DFT results

At the HSE06 at r2SCAN's lattice level, the Mg-B pair (Mg<sub>C</sub>–B<sub>C</sub>) in diamond (C) (charge +1, C3v symmetry, local vibrational mode: the only one, 2-fold degenerate) shows a harmonic vibrational wavenumber of 1397 cm^-1.

At the GGA-PBEsol level, the band of the Si-O stretch of OH bonded to Si (mixed with the motion of the slab's own bonds; bend of OH bonded to Si; 6 modes per cell) at the reacting site after the step O-SiMe3* + WF6 → O-WF5* + SiMe3F (earlier: SiMe3(NMe2) binds at O-H and loses NMe2 as HNMe2) on Q³ α-cristobalite SiO<sub>2</sub>(101) surface (4.9 SiOH nm⁻²) (lateral cell size 1.6 nm²) (remark: not checked against measurements; the product may have lower forms) shows an IR intensity per cell from the dynamic dipole normal to the surface of 85 km/mol.

At the LAK on r2SCAN geometries level, an O atom (neighbours Ga at 1.84 Å (which has 4 O), Ga at 1.90 Å (4 O), Ga at 1.93 Å (4 O); 2.56 Å from the defect) at an O vacancy holding one H (charge +1; as H on metal; the missing O was bonded to 2 Ga and 1 Zn; nearest metals Ga at 1.9 Å, Zn at 2.0 Å, Ga at 2.5 Å, Ga at 2.5 Å and Zn at 3.5 Å) in amorphous gallium-zinc oxide (2:1 Ga:Zn) (remark: such values missed their lab check; a learned potential made the glass; includes a lasting rearrangement of the glass) shows a C_Q(¹⁷O) of 5.22 MHz and a η<sub>Q</sub> of 0.02.

According to r2SCAN on HSE06 geometries, the Ca-B pair (Ca<sub>Al</sub>–B<sub>Al</sub>) in AlN (charge +1, spin 1, about C1 symmetry, nucleus: Al with 4 N at 1.86 to 1.91 Å, 4.52 Å from the atom with the most spin) (remark: the isotropic part lacks core polarization) has a ²⁷Al Fermi contact coupling A<sub>iso</sub> of -13.3 MHz and a b(²⁷Al) = (A<sub>∥</sub> − A<sub>iso</sub>)/2 of 0.35 MHz.